Q: What does HSE06 hybrid DFT give for the (100) surface of KNaLaNbO5 in P4/nmm (5.8 Å film)?
A: The computed energy band gap is 4.1 eV.

Q: What does HSE06 hybrid DFT give for Rh4CoAl5 (1 1 0) in P4/mmm (thickness t = 8.3 Å)?
A: The net magnetization is 0.1 μB per atom.

Task: estimate the HSE06 hybrid DFT result for a neutral La-on-Al antisite (4-fold site) in LaPd2Al2 in P4/nmm (30-atom cell).
Answer: near-Fermi-level density of states (DOS, window half-width ≈ 0.4 eV) 0.558 states/eV per atom

Q: What does HSE06 hybrid DFT give for Bi substituting for Al in B2 RuAl in Pm-3m (1 in 16)?
A: The energy of substitution is 2.3 eV.

Q: What does PET-MAD-S 1.6 (machine-learned potential) give for MgTl2Cl4 in C2/m?
A: The formation energy from the elements is -1.6 eV atom⁻¹.

Task: estimate the r2SCAN+rVV10 result for Sb substituting for Au in NbAu2 in P6/mmm (1 in 18).
Answer: near-Fermi-level density of states (DOS, window half-width ≈ 0.4 eV) 0.587 states/eV per atom

Task: estimate the DFT (PBEsol) result for Ni7GaP2 in I4/mmm.
Answer: formation energy from the elements -0.5 eV atom⁻¹

Q: What does HSE06 hybrid DFT give for Sc3Au2Zn4 in C2/m (remark: doubtful: it includes the strain energy of another functional's geometry)?
A: The formation energy from the elements is -0.6 eV atom⁻¹.

Task: estimate the HSE06 hybrid DFT result for a neutral Ni vacancy in Y2CoNiB2N2 in P-4m2 (32-atom cell, from the pure elements) (remark: doubtful: it includes the strain energy of another functional's geometry).
Answer: formation enthalpy 2.9 eV

Task: estimate the DFT-LDA result for Co4NiAl5 (1 1 0) in P4/mmm (thickness t = 8.0 Å).
Answer: near-Fermi-level density of states (DOS, window half-width ≈ 0.2 eV) 0.648 states/eV per atom

Q: What does r2SCAN meta-GGA give for Eu substituting for Rb (next to 8 Rb and 6 Sb) in Rb5CuSb2 in R-3m (1 in 20)?
A: The total magnetization of the cell is 8 μB and the maximum site-projected spin moment is 7.155 μB.

Task: estimate the mBEEF result for CdZn2STe2 (11-20) in P3m1 (thickness t = 4.2 Å).
Answer: CBM depth below vacuum 3.3 eV

Q: What does r2SCAN meta-GGA give for a neutral Ti vacancy (next to 8 Al and 4 Ti) in Ti5TaAl6 in Cmmm (36-atom cell)?
A: The average outward relaxation of the first-neighbor shell around the defect is -0.015 Å and the maximum atomic displacement in the host lattice is 0.047 Å.

Task: estimate the HSE06 hybrid DFT result for N at the O position (N(O)) in LuCu6O8 in I4/mmm (1-in-16 replacement).
Answer: near-Fermi-level density of states (DOS, window half-width ≈ 0.4 eV) 0.314 states/eV per atom

Q: What does HSE06 hybrid DFT give for Ni2InTe (1 0 0) in Pbcm (thickness t = 7.9 Å)?
A: The work function φ is 4.4 eV.

Q: What does DFT (PBEsol) give for Ir at the vanadium position (Ir(V)) in CaV2O5 in Pmmn (1-in-8 replacement)?
A: The total magnetization of the cell is 0.000 μB and the maximum site-projected spin moment is 0.738 μB.